Simulation summary

At the r2SCAN+rVV10 level, a top Si atom (originally bonded to 4 O) carrying 2 acnac (the surface has 2 H on its O atoms; acnac = 4-iminopent-2-en-2-olate) on amorphous SiO2 with 1.4 free OH groups per square nanometre (surface area of 1.45 nm² per cell) (remark: another bridge of the slab opens too; one patch of a glass that a learned potential made; the site is in a strained three-membered ring; the surface is metastable, as it has a lower form) shows an atoms-in-molecules (AIM) Bader charge of Si of 3.33 e, a total ligand charge by Bader partitioning of -1.59 e, a distance the Si atom is displaced outwards of 0.31 angstrom, a bond length from the Si atom to its nearest bonded surface atom of 1.74 angstrom and a residual coordination number of the Si atom to the surface of 2.

At the r2SCAN+rVV10 level, a Si interstitial defect (Si_i) in hexagonal cadmium selenide shows a Bader charge of the Si atom in charge state +2 of 0.77 e and a Bader charge of the Si atom in charge state 0 of 0.42 e.

According to r2SCAN, Si substituting for B (Si_B) in cubic boron arsenide (space group F-43m) has a Bader charge of the Si atom in charge state +1 of 2.05 e.

At the r2SCAN+rVV10 level, a neutral Si atom on Ga's site in H-covered GaN(000-1) surface (H on 3 of every 4 surface atoms, 1.05 nm² slab cell) (remark: its electronic state is in doubt; the polar slab has an unscreened field) shows a Bader charge of the Si atom (in the second atomic layer) of 3.15 e.

According to r2SCAN, Si substituting for Zr (Si_Zr) in PZT 50/50 (space group R3m) (remark: this charge state isn't settled) has a Bader charge of the Si atom in charge state -2 of 2.30 e.

At the r2SCAN+rVV10 level, a Si interstitial defect (Si_i) in zinc-blende gallium antimonide (space group F-43m) shows a Bader charge of the Si atom in charge state +2 of 0.19 e, a Bader charge of the Si atom in charge state +1 of -0.02 e, a Bader charge of the Si atom in charge state 0 of -0.14 e and a Bader charge of the Si atom in charge state -1 of -0.21 e.

At the r2SCAN+rVV10 level, the reaction Si (adatom) + In (top layer) → Si (top layer) + In (adatom) (incorporation of an adatom) on clean (11-20) surface of InN (A = 1.40 nm² per surface cell) shows a Bader charge of the Si atom (as an adatom) of 2.14 e.

At the r2SCAN+rVV10 level, Si substituting for Al (Si_Al) in In3AlAs4 (space group P-43m) (ordered alloy) shows a Bader charge of the Si atom in charge state +1 of 1.16 e.

At the r2SCAN+rVV10 level, a Si interstitial defect (Si_i) in α-arsenic tritelluride (remark: the guest may have taken a host atom's site) shows a Bader charge of the Si atom in charge state 0 of 0.82 e.

At the r2SCAN level, Si on O's site in monoclinic ZrO2 (space group P21/c) (on the 4e site with 3 Zr + 1 O neighbours at a mean 2.21 Å) shows a Bader charge of the Si atom in charge state +6 of 3.29 e, a Bader charge of the Si atom in charge state +4 of 1.95 e, a Bader charge of the Si atom in charge state +2 of 0.83 e, a Bader charge of the Si atom in charge state 0 of -0.20 e and a Bader charge of the Si atom in charge state -2 of -1.26 e.

According to r2SCAN, Si substituting for Zr (Si_Zr) in HZO (space group P-1) (ordered alloy) has a Bader charge of the Si atom in charge state +4 of 3.31 e, a Bader charge of the Si atom in charge state +2 of 3.31 e, a Bader charge of the Si atom in charge state 0 of 3.27 e, a Bader charge of the Si atom in charge state -1 of 2.50 e and a Bader charge of the Si atom in charge state -2 of 1.86 e.

At the r2SCAN+rVV10 level, a Si interstitial defect (Si_i) in 2H-tungsten diselenide (space group P63/mmc) shows a Bader charge of the Si atom in charge state +2 of 1.07 e, a Bader charge of the Si atom in charge state 0 of 1.17 e, a Bader charge of the Si atom in charge state -1 of 1.03 e and a Bader charge of the Si atom in charge state -2 of 1.20 e.

At the r2SCAN+rVV10 level, a Si interstitial defect (Si_i) in zinc-blende indium phosphide (space group F-43m) (remark: the guest may have taken a host atom's site) shows a Bader charge of the Si atom in charge state 0 of -0.07 e.

According to r2SCAN, Si substituting for C (Si_C) in boron carbide (space group Cm) (lattice site of multiplicity 2 and Wyckoff letter a, bonded to 6 B, bond lengths averaging 1.74 Å) has a Bader charge of the Si atom in charge state 0 of 2.59 e.

According to HSE06, substitutional Si on the Ti site in the TiN(111)/orthorhombic Hf0.5Zr0.5O2/TiN(111) stack with 5.6 extra O atoms per nm² (electrode termination layer at interface 1, bonded to 3 N and 3 O atoms, sheet density 6.3×10¹³/cm²) (remark: one site in one model; run without spin) has an atoms-in-molecules (AIM) net charge on the silicon atom of 3.10 e.

According to r2SCAN, interstitial Si in rutile SnO2 (space group P42/mnm) has a Bader charge of the Si atom in charge state +4 of 3.30 e, a Bader charge of the Si atom in charge state +3 of 3.29 e and a Bader charge of the Si atom in charge state +2 of 3.29 e.

According to r2SCAN, Si substituting for Ce (Si_Ce) in fluorite cerium dioxide has a Bader charge of the Si atom in charge state +4 of 3.30 e, a Bader charge of the Si atom in charge state +3 of 3.30 e and a Bader charge of the Si atom in charge state 0 of 3.29 e.

At the r2SCAN+rVV10 level, interstitial Si in GeAsSe (space group Pnna) (remark: the guest may have taken a host atom's site) shows a Bader charge of the Si atom in charge state 0 of 0.71 e.

According to r2SCAN, Si substituting for F (Si_F) in calcium fluoride (space group Fm-3m) has a Bader charge of the Si atom in charge state -2 of -1.80 e and a Bader charge of the Si atom in charge state -3 of -2.41 e.

According to r2SCAN, interstitial Si in diamond-cubic Ge (space group Fd-3m) has a Bader charge of the Si atom in charge state +2 of 0.33 e and a Bader charge of the Si atom in charge state 0 of 0.10 e.

At the r2SCAN level, Si substituting for La (Si_La) in cubic lanthana (space group Ia-3) (Wyckoff 24d, CN = 6 (O), d_avg = 2.45 Å) (remark: this charge state isn't settled) shows a Bader charge of the Si atom in charge state +1 of 3.27 e and a Bader charge of the Si atom in charge state -1 of 1.78 e.

At the r2SCAN+rVV10 level, Si on Sb's site in zinc-blende InSb (space group F-43m) shows a Bader charge of the Si atom in charge state -1 of -0.42 e.